SmO<sub>2</sub>H<sub>2</sub>F [#11] by r²SCAN → hole effective mass along [010] 1.4 m_0, hole mass 15° off the c-axis 3.2 m_0, effective mass of holes at 15° to the bc-plane normal 7.3 m_0
IrRuInBa<sub>3</sub>O<sub>9</sub> [#186] by r²SCAN → in-plane (ab) hole effective mass 6.0 m_0, hole effective mass along the c axis 26 m_0
BeNaKH<sub>4</sub> [#173] by r²SCAN → in-plane (ab) hole effective mass 2.6 m_0, hole effective mass along the c axis 4.2 m_0
Rb2K3AgBr6 [C2/m] by r²SCAN+rVV10 → hole mass m<sub>h</sub> at 8 degrees from [101] 7.6 m_0, hole mass m<sub>h</sub> at 7 degrees from [10−1] 17 m_0
Al7Te10 [R32] by r²SCAN+rVV10 → in-plane (ab) hole effective mass 7.5 m_0, hole effective mass along the c axis 2.1 m_0
PH4Br [P4/nmm] by r²SCAN+rVV10 → in-plane (ab) hole effective mass 2.3 m_0, hole effective mass along the c axis 2.5 m_0
HfY<sub>3</sub>Na<sub>3</sub>S<sub>8</sub> [#166] by r²SCAN → in-plane (ab) hole effective mass 0.73 m_0, hole effective mass along the c axis 3.5 m_0
Cs2Nb3O5Cl7 [C2/c] by r²SCAN+rVV10 → hole effective mass along [010] 3.7 m_0, hole mass 3° off the c-axis 5.7 m_0
NaTlBaCl6 [P312] by r²SCAN+rVV10 → in-plane (ab) hole effective mass 18 m_0, hole effective mass along the c axis 5.9 m_0
Cu2BrCl [I-42d] by r²SCAN → in-plane (ab) hole effective mass 1.6 m_0, hole effective mass along the c axis 1.5 m_0
BeHgSe<sub>2</sub> [#122] by r²SCAN → in-plane (ab) hole effective mass 0.75 m_0, hole effective mass along the c axis 0.59 m_0
HgPb<sub>2</sub>O<sub>2</sub>Cl<sub>2</sub> [#12] by r²SCAN+rVV10 → hole mass 15° off the c-axis 0.91 m_0, hole effective mass along [010] 1.0 m_0, effective mass of holes at 15° to the bc-plane normal 1.3 m_0